{"formula": "Sc-substituted perovskite CaTiO3 (1 Sc_Ti + 1 H_i per 8 f.u.)", "case": "stress-free P1 cell, most stable ordering found, pseudocubic frame with a ≤ b ≤ c, single-domain state at 0 K, strain held fixed", "xc": "LDA", "remark": "the same calculation in r2SCAN+rVV10 missed its lab check; the cell is polar, so this may be a frozen ferroelectric's response; r2SCAN+rVV10 overestimates undoped CaTiO3's permittivity", "⟨εs⟩": 104, "static κ along the a axis": 133, "static dielectric constant along b": 104, "static relative permittivity along the c axis": 74.0}
{"formula": "Si-doped m-Hf0.75Zr0.25O2 (P21/c), 3.12 cat% Si", "case": "cell and ions relaxed to zero stress, single Hf23Zr8SiO64 SQS cell", "xc": "GGA-PBEsol", "εr^S (static, mean)": 18.9, "lowest principal low-frequency permittivity at constant strain, electronic plus ionic": 16.0, "median principal value of the static relative permittivity tensor, constant strain": 19.1, "ε_max^S (static, largest principal value)": 21.5}
{"formula": "Eu-doped monoclinic ZrO2 (P21/c) with Eu on 6.25% of cation sites and charge-compensating vacancies on 1.56% of O sites", "case": "cell and ions relaxed to zero stress, single Zr30Eu2O63 SQS cell", "xc": "r²SCAN+rVV10", "εr^S (static, mean)": 19.5, "lowest principal low-frequency permittivity at constant strain, electronic plus ionic": 16.4, "median principal value of the static relative permittivity tensor, constant strain": 20.2, "ε_max^S (static, largest principal value)": 22.0}
{"formula": "HfO2:Sr,Ta (3.12 and 6.25 cat%, respectively) in the monoclinic P21/c phase", "case": "cell and ions relaxed to zero stress, single Hf29Ta2SrO64 SQS cell", "xc": "LDA", "εr^S (static, mean)": 18.1, "lowest principal low-frequency permittivity at constant strain, electronic plus ionic": 14.6, "median principal value of the static relative permittivity tensor, constant strain": 18.9, "ε_max^S (static, largest principal value)": 20.9}
{"formula": "Hf0.5Zr0.5O2:Y,P (6.25 and 6.25 cat%, respectively) in the monoclinic P21/c phase", "case": "cell and ions relaxed to zero stress, single Hf14Zr14Y2P2O64 SQS cell", "xc": "LDA", "εr^S (static, mean)": 17.7, "lowest principal low-frequency permittivity at constant strain, electronic plus ionic": 15.1, "median principal value of the static relative permittivity tensor, constant strain": 17.5, "ε_max^S (static, largest principal value)": 20.5}
{"formula": "polar orthorhombic (Pca21) Hf0.5Zr0.5O2 with Y on 6.25% of the cation sites and Cl on 3.12% of the anion sites", "case": "cell and ions relaxed to zero stress, single Hf15Zr15Y2O62Cl2 SQS cell", "xc": "r²SCAN", "εr^S (static, mean)": 24.2, "εaa(0) at fixed strain, a being the long axis": 21.1, "clamped static relative permittivity along b": 25.7, "ε33^S (static, polar axis c)": 25.8}
{"formula": "perovskite BaTiO3 with 1 Mg_Ti and 1 W_Ti substitutions in 8 formula units", "case": "lowest-energy ordering found, stress-free Cm structure, pseudocubic setting with a ≤ b ≤ c, clamped single-domain response at 0 K", "xc": "GGA-PBEsol", "remark": "the same calculation in r2SCAN+rVV10 missed its lab check; the cell is polar, so this may be a frozen ferroelectric's response", "⟨εs⟩": 79.6, "static κ along the a axis": 100, "static dielectric constant along b": 100, "static relative permittivity along the c axis": 38.7}
{"formula": "t-ZrO2:Pr (P42/nmc) with 12.5% Pr on the cation sublattice and 3.12% charge-compensating V_O on the O sublattice", "case": "cell and ions relaxed to zero stress, single Zr28Pr4O62 SQS cell", "xc": "GGA-PBEsol", "remark": "the same calculation in r2SCAN+rVV10 missed its lab check", "εr^S (static, mean)": 37.6, "lowest principal low-frequency permittivity at constant strain, electronic plus ionic": 27.3, "median principal value of the static relative permittivity tensor, constant strain": 36.8, "ε_max^S (static, largest principal value)": 48.7}
{"formula": "tetragonal (P42/nmc) Hf0.5Zr0.5O2 with Sc on 3.12% of the cation sites and H on 1.56% of the anion sites", "case": "stress-free, one quasi-random Zr16Hf15ScO63H cell", "xc": "LDA", "remark": "the same calculation in r2SCAN+rVV10 missed its lab check; functionals disagree widely", "εr^S (static, mean)": 44.8, "lowest principal low-frequency permittivity at constant strain, electronic plus ionic": 19.6, "median principal value of the static relative permittivity tensor, constant strain": 56.8, "ε_max^S (static, largest principal value)": 58.1}
{"formula": "rocksalt MgO with 2 Li_Mg and 2 F_O per 16 f.u.", "case": "lowest arrangement found, stress-free, space group Fmmm, pseudocubic axes a ≤ b ≤ c, single domain at 0 K and fixed strain", "xc": "r²SCAN+rVV10 with PBEsol's Born charges and ε∞", "remark": "this method missed its lab check; r2SCAN+rVV10 misses the rise in permittivity seen in real (Be,Mg)O films", "⟨εs⟩": 9.32, "static κ along the a axis": 9.51, "static dielectric constant along b": 9.23, "static relative permittivity along the c axis": 9.23}
{"formula": "tetragonal (P42/nmc) ZrO2 with Si on 3.12% of the cation sites and Ce on 3.12% of the cation sites", "case": "stress-free, one quasi-random Zr30SiCeO64 cell", "xc": "LDA", "remark": "the same calculation in r2SCAN+rVV10 missed its lab check", "εr^S (static, mean)": 33.0, "lowest principal low-frequency permittivity at constant strain, electronic plus ionic": 27.4, "median principal value of the static relative permittivity tensor, constant strain": 35.8, "ε_max^S (static, largest principal value)": 35.9}
{"formula": "t-ZrO2:Ho (P42/nmc) with 6.25% Ho on the cation sublattice and 1.56% charge-compensating V_O on the O sublattice", "case": "cell and ions relaxed to zero stress, single Zr30Ho2O63 SQS cell", "xc": "LDA", "remark": "the same calculation in r2SCAN+rVV10 missed its lab check", "εr^S (static, mean)": 35.8, "lowest principal low-frequency permittivity at constant strain, electronic plus ionic": 23.4, "median principal value of the static relative permittivity tensor, constant strain": 40.4, "ε_max^S (static, largest principal value)": 43.6}
{"formula": "Hf0.5Zr0.5O2:Mg,Ta (3.12 and 6.25 cat%, respectively) in the monoclinic P21/c phase", "case": "cell and ions relaxed to zero stress, single Zr15Hf14Ta2MgO64 SQS cell", "xc": "r²SCAN", "εr^S (static, mean)": 19.3, "lowest principal low-frequency permittivity at constant strain, electronic plus ionic": 15.8, "median principal value of the static relative permittivity tensor, constant strain": 20.1, "ε_max^S (static, largest principal value)": 22.0}
{"formula": "tetragonal (P42/nmc) Hf0.5Zr0.5O2 with Sr on 6.25% of the cation sites and compensating vacancies on 3.12% of the O sites", "case": "clamped to the polar phase's (001) plane at +2% biaxial strain, in its own lowest orientation, one quasi-random Hf15Zr15Sr2O62 cell", "xc": "GGA-PBEsol", "remark": "the same calculation in r2SCAN+rVV10 missed its lab check; the tetragonal cell is distorted, and is tetragonal only on average", "εr^S (static, mean)": 32.8, "zero-frequency out-of-plane permittivity, strain-clamped, with in-plane fourfold axis": 38.5, "lowest principal low-frequency permittivity at constant strain, electronic plus ionic": 25.3, "median principal value of the static relative permittivity tensor, constant strain": 32.6, "ε_max^S (static, largest principal value)": 40.6}
{"formula": "tetragonal P42/nmc HfO2 with Sr and Nb substituting 6.25% and 12.5% of the cations, respectively", "case": "cell and ions relaxed to zero stress, single Hf26Nb4Sr2O64 SQS cell", "xc": "r²SCAN+rVV10", "remark": "this method missed its lab check; the tetragonal cell is distorted, and is tetragonal only on average; linear only in small fields; functionals disagree widely", "εr^S (static, mean)": 37.6, "lowest principal low-frequency permittivity at constant strain, electronic plus ionic": 18.9, "median principal value of the static relative permittivity tensor, constant strain": 44.4, "ε_max^S (static, largest principal value)": 49.3}
{"formula": "monoclinic (P21/c) HfO2 with Mg on 3.12% of the cation sites, compensating vacancies on 1.56% of the O sites and uncompensated vacancies on 3.12% of the O sites", "case": "stress-free, one quasi-random Hf31MgO61 cell", "xc": "r²SCAN", "remark": "not checked against measurements", "εr^S (static, mean)": 17.6, "direction-averaged optical permittivity": 4.85, "lowest principal low-frequency permittivity at constant strain, electronic plus ionic": 14.7, "median principal value of the static relative permittivity tensor, constant strain": 18.3, "ε_max^S (static, largest principal value)": 19.9}
{"formula": "tetragonal P42/nmc HfO2 with Sc and W substituting 12.5% and 6.25% of the cations, respectively", "case": "cell and ions relaxed to zero stress, single Hf26Sc4W2O64 SQS cell", "xc": "GGA-PBEsol", "remark": "the same calculation in r2SCAN+rVV10 missed its lab check; the tetragonal cell is distorted, and is tetragonal only on average", "εr^S (static, mean)": 40.3, "lowest principal low-frequency permittivity at constant strain, electronic plus ionic": 25.4, "median principal value of the static relative permittivity tensor, constant strain": 44.7, "ε_max^S (static, largest principal value)": 50.8}
{"formula": "t-HfO2:Eu (P42/nmc) with 18.8% Eu on the cation sublattice and 4.69% charge-compensating V_O on the O sublattice", "case": "cell and ions relaxed to zero stress, single Hf26Eu6O61 SQS cell", "xc": "LDA", "remark": "the same calculation in r2SCAN+rVV10 missed its lab check; the tetragonal cell is distorted, and is tetragonal only on average; nearer to cubic than to tetragonal", "εr^S (static, mean)": 24.8, "lowest principal low-frequency permittivity at constant strain, electronic plus ionic": 23.6, "median principal value of the static relative permittivity tensor, constant strain": 24.3, "ε_max^S (static, largest principal value)": 26.4}
{"formula": "polar orthorhombic (Pca21) ZrO2 with Zn on 6.25% of the cation sites and Mo on 6.25% of the cation sites", "case": "stress-free, one quasi-random Zr28Zn2Mo2O64 cell", "xc": "LDA", "εr^S (static, mean)": 26.9, "εaa(0) at fixed strain, a being the long axis": 22.7, "clamped static relative permittivity along b": 29.2, "ε33^S (static, polar axis c)": 28.8}
{"formula": "polar orthorhombic (Pca21) HfO2 with Al on 6.25% of the cation sites and H on 3.12% of the anion sites", "case": "stress-free, one quasi-random Hf30Al2O62H2 cell", "xc": "HSE06", "εr^S (static, mean)": 21.0, "εaa(0) at fixed strain, a being the long axis": 18.1, "clamped static relative permittivity along b": 22.7, "ε33^S (static, polar axis c)": 22.2}
{"formula": "Pr-doped monoclinic Hf0.5Zr0.5O2 (P21/c) with Pr on 6.25% of cation sites and charge-compensating vacancies on 1.56% of O sites", "case": "cell and ions relaxed to zero stress, single Hf15Zr15Pr2O63 SQS cell", "xc": "r²SCAN", "εr^S (static, mean)": 19.2, "lowest principal low-frequency permittivity at constant strain, electronic plus ionic": 16.0, "median principal value of the static relative permittivity tensor, constant strain": 20.0, "ε_max^S (static, largest principal value)": 21.6}
{"formula": "polar orthorhombic ZrO2 (space group Pca2_1) with 3.12% of the cations replaced by Si and 3.12% by Sn", "case": "cell and ions relaxed to zero stress, single Zr30SiSnO64 SQS cell", "xc": "LDA", "εr^S (static, mean)": 25.8, "εaa(0) at fixed strain, a being the long axis": 21.1, "clamped static relative permittivity along b": 27.8, "ε33^S (static, polar axis c)": 28.4}
{"formula": "(Sc + Mo)-doped rutile TiO2 (16-f.u. cell, Ti sites substituted with 2 Sc and 1 Mo)", "case": "lowest-energy arrangement found, fully relaxed cell, space group Fmm2, ideal rutile cell axes a ≤ b, monodomain at 0 K, strain held fixed", "xc": "LDA", "remark": "the same calculation in r2SCAN+rVV10 missed its lab check; the rutile cell can't hold a distortion that may lower it; functionals disagree over twofold along one direction; functionals give different space groups; the cell is polar, so this may be a frozen ferroelectric's response; undoped rutile TiO2 comes out much too soft", "⟨εs⟩": 396, "static κ along the a axis": 356, "static dielectric constant along b": 356, "static relative permittivity along the c axis": 477}
{"formula": "monoclinic (P21/c) Hf0.5Zr0.5O2 with La on 3.12% of the cation sites and H on 1.56% of the anion sites", "case": "stress-free, one quasi-random Zr16Hf15LaO63H cell", "xc": "r²SCAN", "εr^S (static, mean)": 19.3, "lowest principal low-frequency permittivity at constant strain, electronic plus ionic": 16.0, "median principal value of the static relative permittivity tensor, constant strain": 20.1, "ε_max^S (static, largest principal value)": 21.7}